Simulation summary

gaseous Nb(SiMe3)Cl4⁻ (doublet, anion of: tetrachloro(trimethylsilyl)niobium) was studied in ωB97X-D3(BJ), where its largest chlorine–niobium–silicon bond angle equals 108 degrees.